Computed values

Sc$_{2}$SbTe (space group R-3m), neutral antisite tellurium on the scandium sublattice, cell size N$_{atoms}$ = 28
functional: OFR2
electronic DOS in a window of about ±0.4 eV centered on the Fermi energy: 0.458 states/eV per atom

TaMo7N8 (space group Cm), P substituting for N (site 5 of 6), 1 in 16
functional: r2SCAN meta-GGA
electronic DOS in a window of about ±0.4 eV centered on the Fermi energy: 0.393 states/eV per atom

SrSc$_{2}$In$_{3}$ (space group P4/mmm), substitutional silver on the indium site (14-fold site), substitution level 1/12
functional: HSEsol
electronic DOS in a window of about ±0.4 eV centered on the Fermi energy: 0.480 states/eV per atom

Mg$_{7}$HgS$_{2}$Te$_{6}$ (space group Pm)
functional: GGA-PBEsol
CBM effective mass: 0.15 m0

GaSnBi (space group Cm)
functional: HSE12s
electronic DOS in a window of about ±0.4 eV centered on the Fermi energy: 0.437 states/eV per atom

NiAu4Zn3 (space group P4/mmm), (110) surface, 6.6 Å film
functional: PET-OMat-S (machine-learned potential)
surface energy: 0.79 J/m2

CaPb2Br6, S substituting for Br (next to 3 Pb) in a sheet, 1 in 18
functional: DFT-LDA
calculated widest band gap in the vicinity of the Fermi level: 2.530 eV
calculated energy gap between occupied and unoccupied states: 0.225 eV

SnSi$_{2}$N$_{4}$ (space group Pm), substitutional chromium on the silicon site (site 3 of 4), substitution level 1/8
functional: HSE06 hybrid DFT
calculated widest band gap in the vicinity of the Fermi level: 2.301 eV
calculated energy gap between occupied and unoccupied states: 2.301 eV
cell spin magnetic moment: 2 Bohr magnetons
highest spin magnetic moment among all atomic sites: 1.906 Bohr magnetons

CeAgAs$_{2}$ (space group P4/nmm), (1 0 0) surface, 6.1 Å thin film
functional: DFT-LDA
remark: doubtful: it includes the strain energy of another functional's geometry
surface energy: 1.45 J/m2

3R-silver indium oxide, substitutional antimony on the indium site, doped with 7.69% antimony
functional: DFT-LDA
calculated energy gap between occupied and unoccupied states: 0.000 eV

YbHg (space group Pm-3m), substitutional titanium on the ytterbium site, substitution level 1/16
functional: BEEF-vdW
remark: doubtful: it includes the strain energy of another functional's geometry
substitutional energy: 2.03 eV

In$_{4}$AlP$_{2}$As$_{3}$ (space group Cm)
functional: GGA-PBEsol
calculated energy gap between occupied and unoccupied states: 0.125 eV

Cd$_{3}$HgS$_{4}$ (space group P-43m), substitutional gallium on the mercury site, substitution level 1/4
functional: HSE06 hybrid DFT
remark: doubtful: it includes the strain energy of another functional's geometry
substitutional energy: -0.15 eV

Zn$_{5}$SSe$_{3}$Te (space group R3m)
functional: r2SCAN meta-GGA
CBM effective mass: 0.14 m0

Y$_{2}$Zn$_{4}$GaAl$_{3}$ (space group P-4m2)
functional: MVS
electronic DOS in a window of about ±0.4 eV centered on the Fermi energy: 0.249 states/eV per atom

Ba$_{2}$CdAsBi (space group Cmc2$_{1}$), (1 0 0) surface, 9.4 Å thin film
functional: PBEsol+D3(BJ)
CBM depth below vacuum: 2.98 eV

RuIr (space group I4$_{1}$/amd), (1 1 0) surface, 5.4 Å thin film
functional: PET-MAD-S 1.6 (machine-learned potential)
surface energy: 3.24 J/m2

ScRu$_{3}$Sn$_{2}$ (space group P-3m1)
functional: HSE06 hybrid DFT
calculated bandgap energy: 0.00 eV

CaCuSb (space group P6$_{3}$/mmc), (11-20) surface, 8.8 Å thin film
functional: r2SCAN meta-GGA
mean nearest-neighbour (NN) spacing: 2.689 Å
slab thickness d between the centres of the outermost atoms: 6.912 Å
minimum atomic pair distance r$_{min}$: 2.481 Å

Ta$_{2}$Sn$_{3}$SSe$_{9}$ (space group P1)
functional: r2SCAN+D3(BJ)
a-axis lattice constant: 3.705 Å
lattice parameter b: 7.232 Å
unit cell dimension c: 14.83 Å

Sc$_{3}$Ru$_{2}$Cu (space group P4/mmm), (1 1 0) surface, 4.5 Å thin film
functional: vdW-DF-C09
electron work function: 3.54 eV

Ti$_{4}$C$_{2}$PSe (space group P-6m2), (11-20) surface, 8.0 Å thin film
functional: HSE06 hybrid DFT
calculated bandgap energy: 0.00 eV

BiBO$_{3}$ (bismuth orthoborate) (space group P2$_{1}$/c), substitutional phosphorus on the oxygen site (site 1 of 3), substitution level 1/24
functional: HSE06 hybrid DFT
substitutional energy: 5.87 eV

Ru$_{2}$GeSn (space group P4/mmm), neutral antisite ruthenium on the tin sublattice, cell size N$_{atoms}$ = 32
functional: GGA-PBEsol
electronic DOS in a window of about ±0.4 eV centered on the Fermi energy: 0.504 states/eV per atom

Ba2SrMg (space group P4/mmm), Ca substituting for Mg, 1 in 8
functional: r2SCAN meta-GGA
substitutional energy: 0.32 eV

TaVCo$_{10}$Cu$_{4}$ (space group Cmmm)
functional: GGA-PBEsol
remark: doubtful
net magnetic moment μ: 0.58 μB/atom

PdZn8 (space group I4/mmm), neutral Zn vacancy (next to 2 Pd and 10 Zn), 27-atom cell
functional: GAM
electronic DOS in a window of about ±0.4 eV centered on the Fermi energy: 0.249 states/eV per atom

CdNiC$_{2}$O$_{6}$ (space group R-3), neutral cadmium vacancy, cell size N$_{atoms}$ = 40
functional: r2SCAN meta-GGA
average displacement of first-nearest-neighbor atoms away from the defect site: 0.107 Å
largest displacement magnitude among host-lattice atoms: 0.203 Å

Ag7AuSn (space group Imm2)
functional: SevenNet-l3i5 (machine-learned potential)
bulk elastic modulus: 86 GPa

TiAgZn$_{2}$ (space group P4/mmm)
functional: r2SCAN meta-GGA
electronic DOS in a window of about ±0.4 eV centered on the Fermi energy: 0.686 states/eV per atom

In$_{3}$N$_{2}$P (space group P3m1), neutral phosphorus vacancy (site 1 of 2), cell size N$_{atoms}$ = 36
functional: r2SCAN+SOC
electronic DOS in a window of about ±0.4 eV centered on the Fermi energy: 0.093 states/eV per atom

K$_{3}$InP$_{2}$ (space group Ibam), substitutional gallium on the indium site, doped with 12.5% gallium
functional: r2SCAN meta-GGA
calculated widest band gap in the vicinity of the Fermi level: 1.197 eV
calculated energy gap between occupied and unoccupied states: 1.197 eV